DFT results

compound & symmetry & method & formation energy [eV/atom] \\
\hline
Tl3MnPa2S6 & C2/m & r2SCAN+rVV10 & -1.19 \\
CeThSe₂ (cerium thorium selenide) & I4₁/amd, No. 141 & r2SCAN+rVV10 & -1.93 \\
PaUSbN₂ & I4mm, No. 107 & r2SCAN meta-GGA & -1.62 \\
C₃H₁₀ClN₃S & P1̄, No. 2 & r2SCAN+rVV10 & -0.31 \\